formula; system; theory; shortest nonbonded distance from adsorbate Mo to surface F [Å]; largest change in Mo-F bond length on adsorption [Å]
MoF6 on rutile SnO2(110) with a fluorinated surface of 4.7 terminal and 4.7 bridging F per nm²; molecular adsorption, coverage 0.78 nm⁻²; r2SCAN+rVV10; 3.42; 0.011